Calculated properties

| formula | symmetry | case | functional | result |
|---|---|---|---|---|
| Al2Co4WTi | P4/mmm | 1/1 SL | GGA-PBE | volume 12.7 Å3/atom |
| CrNbTa2P4 | Pmn21 | 2/2 SL | PET-OMat-S (machine-learned potential) | heat of formation -0.76 eV atom⁻¹ |